Calculated properties

| crystal | symmetry | case | method | result | experimental value |
|---|---|---|---|---|---|
| cubic yttrium monoxide | Fm3̄m, No. 225 | - | DFT (PBE) | volumetric mass density 6.21 g/cm^3; energy of cohesion 6.43 eV/atom; DOS at the Fermi level 0.41 per eV per atom | - |
| hexagonal Bi₂Pd₆As | P6̄2m, No. 189 | - | DFT (r2SCAN) | volumetric mass density 11.54 g/cm^3; decomposition energy (negative if stable) 65 meV atom⁻¹; energy of cohesion 3.82 eV/atom; DOS at the Fermi level 0.46 per eV per atom | - |
| orthorhombic cesium pertechnetate | Pnma, No. 62 | - | DFT (r2SCAN) | volumetric mass density 4.01 g/cm^3; decomposition energy (negative if stable) -156 meV atom⁻¹; energy of cohesion 4.90 eV/atom | - |
| cubic HfCa₂Se₄ | Fd3̄m, No. 227 | - | DFT (r2SCAN) | volumetric mass density 4.71 g/cm^3; energy of cohesion 4.78 eV/atom | - |
| rhombohedral Cs₂I₂O₃ | R3m, No. 160 | - | r²SCAN+rVV10 | volumetric mass density 4.54 g/cm^3; decomposition energy (negative if stable) 115 meV atom⁻¹; energy of cohesion 3.04 eV/atom | - |
| rhombohedral ThCs₂B₆O₁₂ | R3̄, No. 148 | - | r²SCAN+rVV10 | volumetric mass density 4.16 g/cm^3; decomposition energy (negative if stable) 36 meV atom⁻¹; energy of cohesion 6.63 eV/atom | - |
| monoclinic Hg₂AsCl₂ | C2/m, No. 12 | - | r²SCAN+rVV10 | volumetric mass density 7.16 g/cm^3; decomposition energy (negative if stable) -8 meV atom⁻¹; energy of cohesion 2.03 eV/atom | - |
| sulvanite Cu3NbSe4 | P-43m | - | r²SCAN+rVV10 | volumetric mass density 5.63 g/cm^3; decomposition energy (negative if stable) -72 meV atom⁻¹; energy of cohesion 4.32 eV/atom | - |
| monoclinic ZnMg₄O₅ | C2/m, No. 12 | - | DFT (r2SCAN) | volumetric mass density 4.30 g/cm^3; energy of cohesion 4.94 eV/atom | - |
| cubic FeYBa₂O₆ | Fm3̄m, No. 225 | - | r²SCAN+U | volumetric mass density 6.21 g/cm^3; decomposition energy (negative if stable) 8 meV atom⁻¹ | - |
| orthorhombic yttrium oxyfluoride | Fddd, No. 70 | - | DFT (r2SCAN) | volumetric mass density 5.18 g/cm^3; decomposition energy (negative if stable) 30 meV atom⁻¹; energy of cohesion 6.79 eV/atom | YOF (phase not stated): density = 5.18 g/cm³ |
| tetragonal AlRbGe | P4/nmm, No. 129 | - | DFT (r2SCAN) | volumetric mass density 3.70 g/cm^3; decomposition energy (negative if stable) -56 meV atom⁻¹; energy of cohesion 2.98 eV/atom; DOS at the Fermi level 0.14 per eV per atom | - |
| SrAl4 | I4/mmm | - | r²SCAN+rVV10 | volumetric mass density 2.94 g/cm^3; decomposition energy (negative if stable) -71 meV atom⁻¹; energy of cohesion 3.64 eV/atom; DOS at the Fermi level 0.25 per eV per atom | density = 2.948 g/cm³ (X-ray density) |
| orthorhombic Y₂TlF₇ | Pmmn, No. 59 | - | DFT (r2SCAN) | volumetric mass density 5.03 g/cm^3; decomposition energy (negative if stable) 34 meV atom⁻¹; energy of cohesion 5.59 eV/atom | - |
| trigonal K₃Br₂Cl | P3̄m1, No. 164 | - | DFT (r2SCAN) | volumetric mass density 2.52 g/cm^3; decomposition energy (negative if stable) 2 meV atom⁻¹; energy of cohesion 3.15 eV/atom | - |
| tetragonal ZnCdTe₂ | I4̄2d, No. 122 | - | DFT (r2SCAN) | volumetric mass density 5.67 g/cm^3; decomposition energy (negative if stable) 4 meV atom⁻¹; energy of cohesion 2.33 eV/atom | - |
| cubic Zn₄P₆N₁₂Te | I4̄3m, No. 217 | - | DFT (r2SCAN) | volumetric mass density 4.32 g/cm^3; decomposition energy (negative if stable) -84 meV atom⁻¹; energy of cohesion 4.39 eV/atom | density = 4.32 g/cm³ (calculated from X-ray cell) |
| orthorhombic copper manganese arsenide | Pnma, No. 62 | - | DFT (r2SCAN) | volumetric mass density 7.06 g/cm^3; energy of cohesion 3.58 eV/atom | - |
| orthorhombic magnesium metasilicate | Pbcn, No. 60 | - | DFT (r2SCAN) | volumetric mass density 3.10 g/cm^3; decomposition energy (negative if stable) 6 meV atom⁻¹; energy of cohesion 6.04 eV/atom | density = 3.101 g/cm³ (protoenstatite, X-ray density) |
| tetragonal Ag₂Pd₈CAs | P4/mmm, No. 123 | - | DFT (r2SCAN) | volumetric mass density 10.51 g/cm^3; energy of cohesion 4.19 eV/atom; DOS at the Fermi level 0.341 per eV per atom | - |
| monoclinic CaSr₂TeO₆ | C2/m, No. 12 | - | DFT (r2SCAN) | volumetric mass density 5.22 g/cm^3; decomposition energy (negative if stable) 6 meV atom⁻¹; energy of cohesion 5.11 eV/atom | - |
| Zr2HgBiN | P3m1 | - | DFT (r2SCAN) | volumetric mass density 9.82 g/cm^3; energy of cohesion 4.62 eV/atom; DOS at the Fermi level 0.511 per eV per atom | - |
| monoclinic lithium tetrafluoroaluminate | P2₁/c, No. 14 | - | DFT (r2SCAN) | volumetric mass density 3.15 g/cm^3; decomposition energy (negative if stable) 9 meV atom⁻¹ | - |
| tetragonal CdBr | I4/mmm, No. 139 | - | r²SCAN+rVV10 | volumetric mass density 5.73 g/cm^3; decomposition energy (negative if stable) 122 meV atom⁻¹; energy of cohesion 2.05 eV/atom | - |
| BaLuPt2 | P21/m | - | DFT (r2SCAN) | volumetric mass density 11.72 g/cm^3; decomposition energy (negative if stable) 45 meV atom⁻¹; energy of cohesion 5.52 eV/atom; DOS at the Fermi level 0.46 per eV per atom | - |
| orthorhombic Pb₃Pd | Cmce, No. 64 | - | r²SCAN+rVV10 | volumetric mass density 11.83 g/cm^3; decomposition energy (negative if stable) 0 meV atom⁻¹; energy of cohesion 3.61 eV/atom; DOS at the Fermi level 0.43 per eV per atom | - |
| CuAlTe2 | I-42d | - | DFT (r2SCAN) | volumetric mass density 5.24 g/cm^3; decomposition energy (negative if stable) -35 meV atom⁻¹; energy of cohesion 3.43 eV/atom | density = 5.5 g/cm³ (chalcopyrite) |
| fcc silver | - | non-spin-polarized | r²SCAN+rVV10 | volumetric mass density 10.58 g/cm^3; energy of cohesion 3.17 eV/atom; DOS at the Fermi level 0.255 per eV per atom | Ag (Fm-3m): density = 10.5 g/cm³ (pure), cohesive energy = 284 kJ/mol (heat of sublimation) |
| double perovskite MgBa₂TeO₆ | - | - | DFT (r2SCAN) | volumetric mass density 6.44 g/cm^3; decomposition energy (negative if stable) -77 meV atom⁻¹; energy of cohesion 5.03 eV/atom | - |
| trigonal ThSi₂N₂ | P3̄m1, No. 164 | - | DFT (r2SCAN) | volumetric mass density 6.29 g/cm^3; energy of cohesion 6.08 eV/atom | - |
| trigonal TiLi₂Cl₆ | P3̄1m, No. 162 | - | r²SCAN+rVV10 | volumetric mass density 2.41 g/cm^3; decomposition energy (negative if stable) -3 meV atom⁻¹; energy of cohesion 3.78 eV/atom | - |
| HgZnO2 | R-3m | - | r²SCAN+rVV10 | volumetric mass density 9.34 g/cm^3; decomposition energy (negative if stable) 49 meV atom⁻¹; energy of cohesion 3.04 eV/atom | - |